{"compound": "ZrNi₅Si", "space_group": "P4/mmm", "method": "r2SCAN meta-GGA", "colour CIELAB (L*)": 83, "colour CIELAB (a*)": 0.00, "colour CIELAB (b*)": 3, "colour CIELAB (C*)": 3}
{"compound": "RbTl2YCl6", "space_group": "R3", "method": "r2SCAN+rVV10", "distance to the next valence band [eV]": 0.16}
{"compound": "TiNbSi", "space_group": "P6̄2m", "method": "r2SCAN meta-GGA", "unscreened plasma energy of free electrons [eV]": 2.16, "least unscreened plasma energy over polarisations [eV]": 1.94, "lowest plasmon [eV]": 19.10, "plasmonic quality −ε1/ε2 at 633 nm": 0.14, "sunlight absorbed by an opaque piece [%]": 43, "daylight through a 10 nm film [%]": 21}
{"compound": "Ti₅Ga₂Sb", "space_group": "I4/mcm", "method": "r2SCAN meta-GGA", "states at Fermi level with spin-orbit coupling [per eV per atom]": 0.78}
{"compound": "C6H12CaO12Zn", "space_group": "C2/c", "method": "r2SCAN+rVV10", "quadrupole coupling size (Zn) [MHz]": 7.57, "highest NQR line (Zn) [MHz]": 2.26}
{"compound": "La₃IrIn₅", "space_group": "P6̄2m", "method": "r2SCAN meta-GGA", "states at the Fermi level per eV per atom of its element (La 5d)": 0.53, "states at the Fermi level per eV per atom of its element (La 4f)": 0.057, "states at the Fermi level per eV per atom of its element (Ir 5d)": 0.35, "states at the Fermi level per eV per atom of its element (In 5s)": 0.030, "states at the Fermi level per eV per atom of its element (In 5p)": 0.33}
{"compound": "Mg3RhIr2Ga3", "space_group": "P-62m", "method": "r2SCAN meta-GGA", "nearest neighbours (Ir–Ga) [Å]": 2.59, "nearest neighbours (Rh–Ga) [Å]": 2.60, "nearest neighbours (Mg–Ir) [Å]": 2.73}
{"compound": "Au₃Cd", "space_group": "I4/mmm", "method": "r2SCAN meta-GGA", "nearest neighbours (Au–Au) [Å]": 2.92, "nearest neighbours (Au–Cd) [Å]": 2.92}
{"compound": "LiHSeO₃", "space_group": "P2₁2₁2₁", "method": "r2SCAN meta-GGA", "bulk over shear modulus": 1.78, "longitudinal sound speed [km/s]": 3.70, "transverse sound speed [km/s]": 2.10, "mean sound speed [km/s]": 2.33, "Debye temperature [K]": 300, "minimum lattice thermal conductivity [W/(m K)]": 0.82}
{"compound": "ScSeAt", "space_group": "Pmmn", "method": "r2SCAN+rVV10", "hole density of states mass [m_e]": 0.48, "effective density of valence states at 300 K [per cm³]": 8.2e+18, "distance to the next valence band [eV]": 0.25}
{"compound": "Na3NpGe2Te6", "space_group": "C2/m", "method": "r2SCAN+rVV10", "mean Bader basin volume (Na) [Å³]": 10.1, "mean Bader basin volume (Np) [Å³]": 22.1, "mean Bader basin volume (Ge) [Å³]": 19.5, "mean Bader basin volume (Te) [Å³]": 44.0}
{"compound": "CaIn2Se4", "space_group": "Cmcm", "method": "r2SCAN+rVV10 shifted to the HSE06 gap", "theoretical onset above band gap [eV]": 0.39, "onset of direct absorption at 10 per μm [eV]": 2.30, "direct absorption at 589 nm [per μm]": 9.1, "efficiency of an ideal solar cell 0.5 μm thick by direct absorption [%]": 19.9}
{"compound": "Ca₂Ta₂O₇", "space_group": "C2/m", "method": "r2SCAN meta-GGA", "quadrupole coupling size (Ta) [MHz]": 865, "highest NQR line (Ta) [MHz]": 180}
{"compound": "HfNb2AlC2", "space_group": "P63/mmc", "method": "r2SCAN meta-GGA", "band centre from the Fermi level (filled shells, C 2p) [eV]": -4.03}
{"compound": "Ca6Bi2NS", "space_group": "Fm-3m", "method": "r2SCAN+rVV10", "energy of formation [eV/atom]": -1.32}
{"compound": "RbYSnCl₆", "space_group": "P312", "method": "r2SCAN+rVV10 shifted to the HSE06 gap", "refractive index at long wavelengths": 1.78, "electronic permittivity": 3.16, "refractive index at 589 nm": 1.83, "birefringence at long wavelengths": 0.055, "birefringence at 589 nm": 0.064, "Abbe number": 22}
{"compound": "Cs₂Cu₂PaSe₄", "space_group": "C2/m", "method": "r2SCAN+rVV10", "energy of formation [eV/atom]": -1.21}
{"compound": "LuAgS₂", "space_group": "I4₁/amd", "method": "r2SCAN meta-GGA", "energy above hull [meV/atom]": 25, "cohesive energy [eV/atom]": 4.76, "density [g/cm³]": 6.84}
{"compound": "BaCa₂Al", "space_group": "P4mm", "method": "r2SCAN meta-GGA", "unscreened plasma energy of free electrons [eV]": 2.69, "least unscreened plasma energy over polarisations [eV]": 2.18, "lowest plasmon [eV]": 8.74, "plasmonic quality −ε1/ε2 at 633 nm": 1.1, "sunlight absorbed by an opaque piece [%]": 36, "daylight through a 10 nm film [%]": 53}
{"compound": "BaGeB₂Se₆", "space_group": "P1", "method": "r2SCAN meta-GGA", "electrons per atom (filled shells, Se 4p)": 4.4, "band centre from the valence band top (filled shells, Se 4p) [eV]": -2.48}
{"compound": "Cs₂SrCrI₆", "space_group": "C2/m", "method": "HSE06 hybrid DFT", "theoretical least direct gap [eV]": 2.57, "theoretical band gap with spin-orbit coupling [eV]": 2.44}
{"compound": "SiO2", "space_group": "I-4", "method": "r2SCAN meta-GGA", "energy above hull [meV/atom]": 12, "cohesive energy [eV/atom]": 6.46, "density [g/cm³]": 2.09, "observed": "SiO2 (hexagonal quartz-like): density 2.65 g/cm³; SiO2 (α-quartz, P3121): cohesive energy 1857 kJ/mol (298 K, atomisation enthalpy at 25 °C)"}
{"compound": "NbCo₃Ga₂", "space_group": "P4/mmm", "method": "r2SCAN meta-GGA", "largest spin moment within a sphere [μB]": 1.35}
{"compound": "Y₃CuS", "space_group": "Pnma", "method": "r2SCAN meta-GGA", "quadrupole coupling size (S) [MHz]": 1.27, "highest NQR line (S) [MHz]": 0.649}